compound & symmetry & system & functional & remark & result \\
\hline
TlPtAsO6 & P312 & (11-20) surface, 7.6 Å film & hybrid DFT (HSE06) & - & ionization energy 7.95 eV \\
In3Ga3SSe5 & - & Ga-site Ge (next to 1 In, 2 S and 1 Se) in a sheet, 1 out of 9 & BEEF-vdW & doubtful & work function 4.93 eV \\
La2YNi & P4mm & (110) surface, 9.8 Å film & vdW-DF & - & work function 2.05 eV \\
triclinic Ge4Sb4S5Te5 & P1 & - & r2SCAN+rVV10 & - & calculated gap between filled and empty levels 0.000 eV \\
MnBiO4 & - & (110)-oriented film, thickness ≈ 8 Å, indices referred to the ordered cell, Se substituted for the outermost O & hybrid DFT (HSE06) & - & density of states within about 0.2 eV of the Fermi level 0.194 states/eV per atom; spin polarisation near the Fermi level 100 %; largest spin moment on one atom 3.248 μB \\
trigonal TaWMo2C4 & P3m1 & C-site N (next to 3 Ta and 3 W), 1 out of 16 & r2SCAN+rVV10 & - & substitution energy -1.96 eV \\
Ta2Ru & P4/mmm & (110) surface, 9.0 Å film & AM05 & - & work function 4.08 eV \\
monoclinic AuO & C2/c & - & DFT (r2SCAN) & - & density of states within about 0.4 eV of the Fermi level 0.206 states/eV per atom \\